DFT results

We ran r2SCAN meta-GGA on Ti2Al18Ga4NiMg2Na2O41 (Cm, No. 8) and found that its maximum on-site magnetic moment is 1.62 μB, its μ_0M_s is 0.00 T and its energy of the lowest non-ferromagnetic order relative to the ferromagnetic state is -3 meV per magnetic atom.